- cubic SrO (100) deposited on SiC (110) [F-43m]: r2SCAN+rVV10 work per unit area to separate the interface into two free surfaces 0.984 J/m^2, shortest distance across the interface 1.64 Å, interfacial dipole shift -2.07 eV
- D019 Ti3Al (0001) deposited on hexagonal BN (0001): r2SCAN+rVV10 shortest distance across the interface 2.30 Å, interfacial dipole shift 1.05 eV
- monolayer PbI2 on TiN(100): r2SCAN+rVV10 work of separation without relaxation 0.375 J/m^2, height of the monolayer above the substrate surface 3.27 Å, WF of the contact 2.84 eV, E_vac(with sheet) − E_vac(without sheet) 0.622 eV
- WTeS on MoSTe: r2SCAN+rVV10 with HSE06 band edges conduction band step from MoSTe to WTeS -1.03 eV
- P-6m2 WC(10-11) on P63mc ZnS(10-10) [4H polytype]: r2SCAN+rVV10 (remark: this method failed a lab check: work of separation) work per unit area to separate the interface into two free surfaces 1.78 J/m^2
- interface of ZnxCd1−xSe (x = 0.4375) with ZnSe1−xTex (x = 0.75), coherently strained to (001)-oriented InP: HSE06+SOC conduction band step from Zn0.4375Cd0.5625Se to ZnSe0.25Te0.75 0.956 eV, valence band step from ZnSe0.25Te0.75 to Zn0.4375Cd0.5625Se -0.777 eV, computed Eg(Zn0.4375Cd0.5625Se) 1.68 eV, computed Eg(ZnSe0.25Te0.75) 1.86 eV
- interface of NaSbO3 with BiGaxSc1−xO3 (x = 0.25), coherently strained to (001)-oriented SrTiO3: a dielectric-dependent hybrid+SOC valence band step from BiGa0.25Sc0.75O3 to NaSbO3 -1.67 eV, computed Eg(NaSbO3) 3.31 eV, computed Eg(BiGa0.25Sc0.75O3) 3.51 eV
- cubic CoSi2 (111) deposited on cubic ZnS (111)A, lattice match 2: r2SCAN+rVV10 shortest distance across the interface 2.43 Å, interfacial dipole shift 1.04 eV
- cubic TaC (100) deposited on SiC (110) [F-43m]: r2SCAN+rVV10 shortest distance across the interface 1.53 Å, interfacial dipole shift -1.39 eV
- cubic Mg2Si (111)/trigonal MgBe2N2 (0001): r2SCAN+rVV10 with HSE06 band edges valence band step from MgBe2N2 to Mg2Si 2.33 eV, conduction band step from MgBe2N2 to Mg2Si -2.56 eV
- face-centered cubic Al (111) deposited on trigonal GaPO4 (10-12), lattice match 2: r2SCAN+rVV10 shortest distance across the interface 1.81 Å, interfacial dipole shift -2.63 eV
- cubic TaC (100) deposited on rhombohedral Ni3S2 (10-11): r2SCAN+rVV10 work per unit area to separate the interface into two free surfaces 1.49 J/m^2, shortest distance across the interface 1.84 Å, CPD -1.08 eV
- P-3m1 La2O3(0001) on Fd-3m Ge(111): r2SCAN+rVV10 with HSE06 band edges valence band step from Ge to La2O3 -4.03 eV, conduction band step from Ge to La2O3 0.573 eV
- Er5Si3 on Si(111): r2SCAN meta-GGA specific interfacial energy 0.700 J/m^2
- interface of AlAs1−xSbx (x = 0.625) with ZnTe, coherently strained to (110)-oriented ZnTe: HSE06+SOC (remark: this method failed a lab check: barrier for electrons) conduction band step from AlAs0.375Sb0.625 to ZnTe 0.237 eV
- cubic CdS (110) deposited on tetragonal ZnSnAs2 (110): r2SCAN+rVV10 work per unit area to separate the interface into two free surfaces 1.31 J/m^2, shortest distance across the interface 2.35 Å, interfacial dipole shift 0.138 eV
- Fm-3m KCl(100) on Pm-3m CsPbCl3(100): r2SCAN+rVV10 work per unit area to separate the interface into two free surfaces 0.253 J/m^2, shortest distance across the interface 2.95 Å, interfacial dipole shift -0.342 eV
- Sr2CaCd2Sb2F4 (I4/mmm): HSE06 with spin-orbit coupling where it matters, at 300 K HSE06 density-of-states hole mass mdh 0.81 m_0
- Pt (001)/orthorhombic perovskite-type LaInO3 (001) interface: r2SCAN+rVV10 with HSE06 band edges electron barrier height 2.14 eV
- Hf on BAs(110): r2SCAN with HSE06 band edges (remark: this method failed a lab check: a barrier's change between two contacts on one III–V crystal; this method failed a lab check: a barrier's change between two nitrides or other such compounds on Si or Ge) electron barrier height 1.08 eV, hole barrier height 0.679 eV
- Y3Ni2IrAl3 (P-62m): r2SCAN meta-GGA E_form -0.7 eV atom⁻¹
- BaCdAsF (P4/nmm): HSE06 with spin-orbit coupling where it matters, averaged at 300 K, over all directions direction-averaged hole mass from HSE06 0.55 m_0
- cubic CuI (111)A deposited on trigonal SrZn2P2 (0001): r2SCAN+rVV10 work per unit area to separate the interface into two free surfaces 0.939 J/m^2, shortest distance across the interface 2.26 Å, interfacial dipole shift 0.831 eV
- cubic SrF2 (111)/rhombohedral RbNdS2 (0001): r2SCAN+rVV10 with HSE06 band edges (remark: 4f levels left out) valence band step from RbNdS2 to SrF2 -5.94 eV, conduction band step from RbNdS2 to SrF2 0.0515 eV